## Sc4Nb2Al3C3 [C2/c]
DFT (r2SCAN) results
mean net atomic charge of Sc from Bader analysis: 1.58 e
mean net atomic charge of Nb from Bader analysis: 1.19 e
mean net atomic charge of Al from Bader analysis: -0.87 e
mean net atomic charge of C from Bader analysis: -2.03 e

## Fe$_4$CuZn$_4$ [I4/mmm, no. 139]
DFT (r2SCAN) results
mean Fe Bader volume: 12.2 Å³
mean Cu Bader volume: 13.0 Å³
mean Zn Bader volume: 12.8 Å³

## Ta2Nb5Pd2 [P-1]
DFT (r2SCAN) results
electron occupation of the 5d subshell per tantalum atom: 4.0
occupied Ta 5d band center relative to the Fermi level: -1.96 eV
electron occupation of the 4d subshell per niobium atom: 4.2
occupied Nb 4d band center relative to the Fermi level: -1.92 eV
electron occupation of the 4d subshell per palladium atom: 9.1
occupied Pd 4d band center relative to the Fermi level: -3.65 eV

## Sr$_5$ZrTi$_4$O$_{15}$ [P4/mmm, no. 123]
r²SCAN shifted to the HSE06 gap results
direct absorption edge (α = 1 μm⁻¹): 3.82 eV
calculated offset of the absorption onset above the band gap: 0.51 eV
direct absorption edge (α = 10 μm⁻¹): 4.17 eV
linear absorption coefficient (direct transitions, 589 nm): 0.00 per μm
theoretical maximum power conversion efficiency of a 0.5 μm thick solar cell from direct absorption: 0.2 %

## Mn$_2$FeSi [I4/mmm, no. 139]
DFT (r2SCAN) results
first-neighbor distance r(Fe–Si): 2.37 angstrom
first-neighbor distance r(Mn–Fe): 2.49 angstrom
smallest manganese–manganese separation d$_{min}$: 2.53 angstrom

## ScPdZn [I4mm]
DFT (r2SCAN) results
Pd quadrupolar coupling constant C$_Q$ (absolute value): 70.6 MHz
highest nuclear quadrupole resonance frequency of palladium: 21.2 MHz
principal component of the electric field gradient at the zinc site: -2.22 ×10²¹ V/m²
EFG asymmetry parameter η at the Zn site: 0.00
Zn quadrupolar coupling constant C$_Q$ (absolute value): 6.54 MHz
highest nuclear quadrupole resonance frequency of zinc: 1.96 MHz

## HgSnI$_2$ [R3m, no. 160]
r²SCAN+rVV10 results
m$_h$* (ab plane): 0.73 mₑ
effective hole mass along the crystallographic c axis: 0.29 mₑ

## YCoF6 [C2]
r²SCAN+U results
heat of formation: -3.25 eV/atom

## Sr2YGeS5 [Cmc21]
DFT (r2SCAN) results
elastic tensor component C$_{11}$: 135 GPa
elastic tensor component C$_{12}$: 30.0 GPa
elastic tensor component C$_{13}$: 25.8 GPa
elastic tensor component C$_{22}$: 64.6 GPa
elastic tensor component C$_{23}$: 33.5 GPa
elastic tensor component C$_{33}$: 58.1 GPa

## YZn$_3$ [Cmcm, no. 63]
DFT (r2SCAN) results
ε″ (interband, 0.5 eV): 40
ε″ (interband, 0.75 eV): 43
ε″ (interband, 1 eV): 40
ε″ (interband, 1.25 eV): 32
ε″ (interband, 1.5 eV): 23
ε″ (interband, 2 eV): 20

## Li2CaCeCl8 [P-1]
r²SCAN+rVV10 results
atomic volume: 26.2 Å³ per atom

## TiCoRhCu [Pmmm, no. 47]
DFT (r2SCAN) results
elastic tensor component C$_{44}$: 128 GPa
elastic tensor component C$_{55}$: 147 GPa
elastic tensor component C$_{66}$: 122 GPa

## ErFe2Si2 [I4/mmm]
DFT (r2SCAN) results
bulk modulus: 134 GPa

## Ba2Cu2In [C2/c]
DFT (r2SCAN) results
smallest copper–copper separation d$_{min}$: 2.56 angstrom
first-neighbor distance r(Cu–In): 2.88 angstrom
first-neighbor distance r(Ba–Cu): 3.32 angstrom

## Li3PaSn2Te6 [C2/m]
r²SCAN+rVV10 results
electron occupation of the 5s subshell per tellurium atom: 1.7
centroid of the occupied Te 5s PDOS (E$_{VBM}$ = 0): -10.95 eV
electron occupation of the 5p subshell per tellurium atom: 4.5
centroid of the occupied Te 5p PDOS (E$_{VBM}$ = 0): -2.42 eV

## K$_2$(PF$_6$)F$_2$ [C2/m, no. 12]
DFT (r2SCAN) results
net spin moment: 0.09 Bohr magnetons per atom

## SrAu$_2$InGa [P4/nmm, no. 129]
DFT (r2SCAN) results
intraband plasma frequency: 5.07 eV
Fermi velocity v$_F$ (rms): 7.38 ×10⁵ m/s
ρ$_0$ × λ: 14.5 ×10⁻¹⁶ Ω m²
smallest principal plasma frequency: 3.29 eV
maximum Drude plasma frequency: 5.75 eV
resistivity × MFP along the best axis: 11.1 ×10⁻¹⁶ Ω m²

## TaV$_2$Sn [P4/mmm, no. 123]
DFT (r2SCAN) results
ε$_1$ at 633 nm: 7.2
imaginary part of the dielectric function at 633 nm: 32

## Sc$_3$RhPt$_2$ [Cmmm, no. 65]
DFT (r2SCAN) results
D(E$_F$) with spin-orbit interaction: 0.59 per eV per atom
cohesive energy with SOC: 5.80 eV/atom

## Co$_5$CrO$_{12}$ [P-1, no. 2]
r²SCAN+U+rVV10 results
mean Co Bader volume: 6.7 Å³
mean Cr Bader volume: 6.7 Å³
mean O Bader volume: 11.6 Å³

## CuNiS$_4$ [C2/c, no. 15]
r²SCAN+rVV10 results
G-modulus: 24.5 GPa
Young's modulus E: 60.5 GPa
transverse contraction ratio: 0.23
volumetric mass density: 3.89 g cm⁻³
B: 14.2 GPa
universal anisotropy: 20

## UTeBr [Pmmn, no. 59]
r²SCAN+rVV10 results
magnitude of m$_s$(U) with SOC: 2.61 μ_B

## YFe$_4$Si [Cmmm, no. 65]
DFT (r2SCAN) results
mean net atomic charge of Y from Bader analysis: 1.67 e
mean net atomic charge of Fe from Bader analysis: -0.23 e
mean net atomic charge of Si from Bader analysis: -0.75 e

## Th$_3$AmO$_8$ [R-3m, no. 166]
DFT (r2SCAN) results
net spin moment: 0.00 Bohr magnetons per atom

## BaPdZn$_2$Ga [Imm2, no. 44]
DFT (r2SCAN) results
first-neighbor distance r(Pd–Ga): 2.55 angstrom
first-neighbor distance r(Zn–Ga): 2.55 angstrom
smallest zinc–zinc separation d$_{min}$: 2.58 angstrom
first-neighbor distance r(Ba–Pd): 3.46 angstrom

## SrCu$_{10}$In [Pmmm, no. 47]
DFT (r2SCAN) results
bulk resistivity times mean free path along the axis where the product is largest: 14.7 ×10⁻¹⁶ Ω m²

## V2CuGa [P4/mmm]
DFT (r2SCAN) results
DOS(E$_F$): 0.43 per eV per atom

## Zr2Zn2Al [P4/mbm]
DFT (r2SCAN) results
ε″ (interband, 0.5 eV): 41
ε″ (interband, 0.75 eV): 23
ε″ (interband, 1 eV): 30
ε″ (interband, 1.25 eV): 31
ε″ (interband, 1.5 eV): 32
ε″ (interband, 2 eV): 23

## V$_2$Ni$_2$Pd [P4/mbm, no. 127]
DFT (r2SCAN) results
heat of formation: -0.16 eV/atom

## Sc$_3$RuB$_7$ [Cmcm, no. 63]
DFT (r2SCAN) results
smallest boron–boron separation d$_{min}$: 1.76 angstrom
first-neighbor distance r(Ru–B): 2.24 angstrom
first-neighbor distance r(Sc–B): 2.47 angstrom

## La$_5$RuPt$_2$ [C2/m, no. 12]
DFT (r2SCAN) results
R at λ = 450 nm: 46 %
R at λ = 550 nm: 50 %
R at λ = 633 nm: 55 %
R at λ = 650 nm: 56 %

## SrYSe$_2$ [R-3m, no. 166]
r²SCAN+rVV10 results
ε″ (interband, 3 eV): 0.76
ε″ (interband, 5 eV): 5.1